Simulation summary

GaSc₃Y₂N₆ [C2/m, No. 12] / PET-OMAD-S+D3(BJ) (machine-learned potential) / bulk modulus: 192 GPa
Ga₅CoLu [P4/mmm, No. 123] / DFT-r2SCAN / density of states within about 0.2 eV of the Fermi level: 0.252 states/eV per atom
Ga3AlN4 [Pm], -3% biaxial strain in the (001) plane, other dimensions held / revTPSS / electron effective mass: 0.21 m_e
39R-carborundum [R3m, No. 160], uniaxial strain ∥ [0001]: +2.25%, transverse dimensions constant / GFN1-xTB (tight binding) / hole mass (harmonic mean over directions): 1.066 m_e [experiment: unstrained SiC (phase not stated): hole mass = 1 m_e (mean value)]
Sn₃PbO₄ [Cm, No. 8] / r2SCAN+rVV10 / volume: 17.8 Å³/atom
BiCd₂Cl [R3̄m, No. 166] / DFT-PBEsol / density of states within about 0.2 eV of the Fermi level: 0.330 states/eV per atom / mean Fermi velocity: 6.865 10⁵ m/s
In₂ZnNi [P3̄m1, No. 164] / PET-OMat-S (machine-learned potential) / volume: 20.1 Å³/atom
HfBa₂Te₄ [I4/mmm, No. 139] / MACE-MPA-0 (machine-learned potential) / shear modulus (Hill average): 17.57 GPa / Young's modulus (Hill average): 45.90 GPa / elastic constant C11: 75.79 GPa / elastic constant C12: 14.44 GPa / elastic constant C13: 24.89 GPa / elastic constant C33: 75.97 GPa
Ni₂PtFe₂ [R3̄m, No. 166] / DFT (LDA) / density of states within about 0.2 eV of the Fermi level: 0.844 states/eV per atom / spin polarisation near the Fermi level: -54.26 % / largest spin moment on one atom: 2.650 μB
MoW₆ [R3̄, No. 148], +1.5% biaxial strain parallel to (0001) / EAM (force field) / volume: 16.2 Å³/atom
InScN₂ [P4̄m2, No. 115] / PET-OMat-S+D3(BJ) (machine-learned potential) (remark: without LO-TO splitting) / highest zone-center phonon: 583 cm-1
InAl3C3 [P-6m2] / PET-MAD-S 1.6 (machine-learned potential) / elastic constant C11: 232.0 GPa / elastic constant C12: 110.2 GPa / elastic constant C13: 47.06 GPa / elastic constant C33: 272.3 GPa / elastic constant C44: -4.73 GPa